Calculated properties

* ScAl2Si [I-4m2], (100) surface, 9.7 Å film: DFT-r2SCAN density of states within about 0.2 eV of the Fermi level 0.450 states/eV per atom
* FeIr8(110) surface [I4/mmm], thickness t = 11.4 Å: DFT-r2SCAN density of states within about 0.2 eV of the Fermi level 1.094 states/eV per atom, spin polarisation near the Fermi level 4.30 %, largest spin moment on one atom 3.110 μB
* Ca2LaN2(11-20) surface [R-3m], thickness t = 7.4 Å: TASK density of states within about 0.2 eV of the Fermi level 0.140 states/eV per atom
* TiAu2Cu [P4/mmm]: DFT-PBEsol density of states within about 0.2 eV of the Fermi level 0.629 states/eV per atom, mean Fermi velocity 4.439 10⁵ m/s, spin polarisation near the Fermi level 1.92 %, shear modulus (Hill average) 33.30 GPa, Young's modulus (Hill average) 93.32 GPa, elastic constant C11 169.6 GPa
* LaAg2Zn, (11-20) film, about 11 Å thick (on the ordered crystal's own axes), with Au for the outermost Ag: DFT-PBEsol density of states within about 0.2 eV of the Fermi level 0.735 states/eV per atom
* Y3Ag2In [P4/mmm]: DFT-r2SCAN density of states within about 0.2 eV of the Fermi level 0.641 states/eV per atom
* Ca3Mg2Zn2, (100)-oriented film, film thickness ~11 Å, plane indexed on the ordered lattice, Al replacing the outermost Mg atoms: DFT-PBEsol density of states within about 0.2 eV of the Fermi level 0.786 states/eV per atom
* Ti6In2N, (111)-oriented film, film thickness ~10 Å, plane indexed on the ordered lattice, Al replacing the outermost In atoms: DFT-r2SCAN density of states within about 0.2 eV of the Fermi level 0.775 states/eV per atom, spin polarisation near the Fermi level -3.74 %, largest spin moment on one atom 0.697 μB